DFT results

| crystal | theory | remark | result |
|---|---|---|---|
| HfSiS(001) [P4/nmm]/LaSF(001) [P4/nmm] | r²SCAN+rVV10 | this method failed a lab check: work of separation | W_sep 0.298 J m-2 |
| Cmcm BaPd(010) on I41/amd Mo2N(101) | r²SCAN+rVV10 | - | W_sep 1.69 J m-2; smallest cross-interface atomic separation 2.99 Å; ΔΦ (BaPd relative to Mo2N) -1.85 eV |